Calculations on rhombohedral AuZnSn2 [R3m, no. 160] with r²SCAN yield a Sn 5p PDOS per atom integrated over occupied states of 2.7 and a centre of gravity of the occupied Sn 5p states with respect to the Fermi energy of -2.97 eV.

With r²SCAN, we obtain for monoclinic Y8Ni2Pd [C2/m, no. 12] an Y 4d PDOS per atom integrated over occupied states of 2.1, a centre of gravity of the occupied Y 4d states with respect to the Fermi energy of -1.34 eV, a Ni 3d PDOS per atom integrated over occupied states of 8.8, a centre of gravity of the occupied Ni 3d states with respect to the Fermi energy of -1.83 eV, a Pd 4d PDOS per atom integrated over occupied states of 9.3 and a centre of gravity of the occupied Pd 4d states with respect to the Fermi energy of -3.42 eV.

With r²SCAN, we obtain for orthorhombic Y3Mg2Pd3In [Amm2, no. 38] an In 5p PDOS per atom integrated over occupied states of 2.6 and a centre of gravity of the occupied In 5p states with respect to the Fermi energy of -2.39 eV.

Calculations on orthorhombic HfRh6Ga5 [Cmmm, no. 65] with r²SCAN yield a Hf 5d PDOS per atom integrated over occupied states of 2.8, a centre of gravity of the occupied Hf 5d states with respect to the Fermi energy of -3.84 eV, a Rh 4d PDOS per atom integrated over occupied states of 8.4, a centre of gravity of the occupied Rh 4d states with respect to the Fermi energy of -3.16 eV, a Ga 4s PDOS per atom integrated over occupied states of 1.0 and a centre of gravity of the occupied Ga 4s states with respect to the Fermi energy of -8.07 eV.

With r²SCAN, we obtain for trigonal ordered LaPd2Ga0.5Al0.5 [P-3m1, no. 164] a Ga 4s PDOS per atom integrated over occupied states of 1.2, a centre of gravity of the occupied Ga 4s states with respect to the Fermi energy of -6.84 eV, a Ga 4p PDOS per atom integrated over occupied states of 2.1, a centre of gravity of the occupied Ga 4p states with respect to the Fermi energy of -2.84 eV, an Al 3p PDOS per atom integrated over occupied states of 2.0 and a centre of gravity of the occupied Al 3p states with respect to the Fermi energy of -2.82 eV.

With r²SCAN, we obtain for tetragonal Ti2TaAg [P4/mmm, no. 123] a Ti 3d PDOS per atom integrated over occupied states of 2.9, a centre of gravity of the occupied Ti 3d states with respect to the Fermi energy of -1.44 eV, a Ta 5d PDOS per atom integrated over occupied states of 4.1, a centre of gravity of the occupied Ta 5d states with respect to the Fermi energy of -2.11 eV, an Ag 4d PDOS per atom integrated over occupied states of 9.7 and a centre of gravity of the occupied Ag 4d states with respect to the Fermi energy of -5.42 eV.

Calculations on PbGe(PO4)2 [C2/c] with r²SCAN yield a Pb 6s PDOS per atom integrated over occupied states of 1.9, a band center ε_6s − E_VBM of occupied Pb states of -4.79 eV, a Pb 6p PDOS per atom integrated over occupied states of 0.8, a band center ε_6p − E_VBM of occupied Pb states of -3.27 eV, a Ge 4s PDOS per atom integrated over occupied states of 0.6 and a band center ε_4s − E_VBM of occupied Ge states of -9.80 eV.

Calculations on triclinic NaLaP2Se6 [P-1, no. 2] with r2SCAN+rVV10 yield a La 5d PDOS per atom integrated over occupied states of 1.7, a La 4f PDOS per atom integrated over occupied states of 0.2, a band center ε_4f − E_VBM of occupied La states of -1.21 eV, a P 3p PDOS per atom integrated over occupied states of 3.0, a Se 4p PDOS per atom integrated over occupied states of 4.5 and a band center ε_4p − E_VBM of occupied Se states of -2.06 eV.

With r2SCAN+rVV10, we obtain for monoclinic C12H14I2N2 [P2_1/c, no. 14] an I 5p PDOS per atom integrated over occupied states of 5.7 and a band center ε_5p − E_VBM of occupied I states of -0.32 eV.

Calculations on monoclinic Sr13Si14O [C2/m, no. 12] with r²SCAN yield a Si 3p PDOS per atom integrated over occupied states of 3.5, a centre of gravity of the occupied Si 3p states with respect to the Fermi energy of -2.80 eV, an O 2p PDOS per atom integrated over occupied states of 5.4 and a centre of gravity of the occupied O 2p states with respect to the Fermi energy of -4.09 eV.

Calculations on Sc3RuGaAl2Ge2 [Amm2] with r²SCAN yield a Ga 4p PDOS per atom integrated over occupied states of 2.3, a centre of gravity of the occupied Ga 4p states with respect to the Fermi energy of -3.58 eV, an Al 3p PDOS per atom integrated over occupied states of 2.2, a centre of gravity of the occupied Al 3p states with respect to the Fermi energy of -3.65 eV, a Ge 4s PDOS per atom integrated over occupied states of 1.3 and a centre of gravity of the occupied Ge 4s states with respect to the Fermi energy of -9.21 eV.

Calculations on Y4Rh2Pd [I-42d] with r²SCAN yield an Y 4d PDOS per atom integrated over occupied states of 1.9, a centre of gravity of the occupied Y 4d states with respect to the Fermi energy of -2.24 eV, a Rh 4d PDOS per atom integrated over occupied states of 8.5, a centre of gravity of the occupied Rh 4d states with respect to the Fermi energy of -2.47 eV, a Pd 4d PDOS per atom integrated over occupied states of 9.3 and a centre of gravity of the occupied Pd 4d states with respect to the Fermi energy of -3.64 eV.

With r²SCAN, we obtain for BaNiGa [P21/c] a Ga 4p PDOS per atom integrated over occupied states of 2.8 and a centre of gravity of the occupied Ga 4p states with respect to the Fermi energy of -1.86 eV.

Calculations on hexagonal Sc3Ru3SiP2 [P-62m, no. 189] with r²SCAN yield a P 3p PDOS per atom integrated over occupied states of 3.9 and a centre of gravity of the occupied P 3p states with respect to the Fermi energy of -4.19 eV.

With r²SCAN, we obtain for zircon-type LuVO4 [I4_1/amd, no. 141] an O 2p PDOS per atom integrated over occupied states of 4.8 and a band center ε_2p − E_VBM of occupied O states of -2.05 eV.

With r²SCAN, we obtain for monoclinic Y2AuGe2 [C2/m, no. 12] an Y 4d PDOS per atom integrated over occupied states of 2.1, a centre of gravity of the occupied Y 4d states with respect to the Fermi energy of -2.45 eV, an Au 5d PDOS per atom integrated over occupied states of 9.5, a centre of gravity of the occupied Au 5d states with respect to the Fermi energy of -5.53 eV, a Ge 4s PDOS per atom integrated over occupied states of 1.4 and a centre of gravity of the occupied Ge 4s states with respect to the Fermi energy of -9.03 eV.